First-principles data

| Formula | Space group | System | experiment | Theory | Remark | Result |
|---|---|---|---|---|---|---|
| ZrPtSe4 | - | 2D sheet | - | HSEsol | - | computed direct gap E_g,dir 1.556 eV |
| Sr2TiRuO6 | I4/m | - | - | DFT-HSE06 | - | magnetic moment 0.20 μB/atom |
| PbHgSeTe | P3m1 | - | - | PET-OMAD-S (machine-learned potential) | - | formation energy from the elements -0.15 eV/atom |
| Ba4GaTaO8 | C2/m | - | - | DFT-PBE | - | volume 16.3 Å³ per atom |
| InGa3O6 | R3 | +1.5% biaxial strain in the (0001) plane | - | DFT (LDA) | - | cell parameter a 5.167 Å; c-axis length 13.39 Å; mass density 6.761 g cm⁻³; mean nearest-neighbor separation 1.954 Å; shortest In nearest-neighbour distance 2.087 Å; maximum first-shell bond length around indium 2.259 Å |
| D022 titanium trialuminide | - | at 6 GPa | - | EAM (force field) | doubtful: it relaxed to a cell whose proportions differ from the given one's by over 8% | frequency of the lowest Γ-point optical mode (negative values denote imaginary frequencies) 241.3 1/cm |
| cesium hydride (CsH) | Pm-3m | - | - | PBE+D3(BJ) | - | VRH shear modulus G 10.02 GPa; E_Hill 24.17 GPa; elastic stiffness c11 43.54 GPa; elastic stiffness c12 -1.24 GPa; elastic stiffness c44 5.45 GPa |
| Zr4Nb2N3 | C2/m | - | - | DFT-PBE | - | formation energy from the elements -1.13 eV/atom |
| Ga4PAsSb2 | Cm | - | - | DFT-PBE | - | volume 25.9 Å³ per atom |
| ordered Rb0.5Li0.5TaO3 | Amm2 | -2% biaxial strain in the (001) plane | - | HSE06@PBE | - | computed energy band gap 4.36 eV |
| ordered Hf0.75Zr0.25Se2 | P-42m | - | - | DFT-PBEsol | - | volume 23.0 Å³ per atom |
| ordered Ta2Mo0.5W0.5Co | P4/mmm | - | - | DFT-PBE | - | computed energy band gap 0.00 eV |
| cubic KPbCl3 | - | - | - | MACE-MPA-0 (machine-learned potential) | - | frequency of the lowest Γ-point optical mode (negative values denote imaginary frequencies) -53.09 1/cm |
| B3AsSb2 | I-4m2 | - | - | DFT-PBEsol | - | mass density 5.902 g cm⁻³; mean nearest-neighbor separation 2.183 Å; cell parameter a 3.594 Å; c-axis length 15.29 Å; average of the 4 shortest interatomic distances from the B site 2.204 Å |
| RuBi2FeO6 | R3 | - | - | DFT-PBEsol | - | volume 12.1 Å³ per atom |
| LaRhGa3 | I4mm | - | - | PET-OMat-S (machine-learned potential) | without LO-TO splitting | highest optical phonon frequency at Γ 231 1/cm |
| Ti2CN | C2/m | - | - | PET-OMat-S (machine-learned potential) | - | volume 9.9 Å³ per atom |
| ordered Ge0.125Si0.875C | Pm | - | - | DFT-r2SCAN | - | volume 10.5 Å³ per atom |
| ordered Sn0.5Si1.5GeC | Cm | +2% uniaxial strain along [100] | - | GFN1-xTB (tight binding) | - | average DOS within approximately ±0.2 eV of the Fermi level 0.053 states/eV per atom |
| CoNi2Si6 | I4/mmm | - | - | DFT-PBE | - | cell parameter a 3.824 Å; c-axis length 16.13 Å; mass density 4.855 g cm⁻³; mean nearest-neighbor separation 2.324 Å |
| CrTeO4F | C2/c | - | - | DFT-r2SCAN | - | magnetic moment 0.00 μB/atom |
| indium monosulfide (InS) | Fm-3m | on the lattice of GdS | - | DFT-PBEsol | - | average DOS within approximately ±0.4 eV of the Fermi level 0.425 states/eV per atom |
| GeBi4Te7 | P-3m1 | +2.25% shear strain between [11-20] and [1-100] | GeBi4Te7 (P-3m1): electron mass 0.27 m_e (298 K, conductivity mass, strongly degenerate n-type, plasma-edge reflectivity) | DFT (LDA) | - | average electron effective mass 0.11 mₑ |
| GeCrTe3 | - | 2D sheet | - | DFT-PBE | - | max. atomic spin moment m_s 3.460 Bohr magnetons |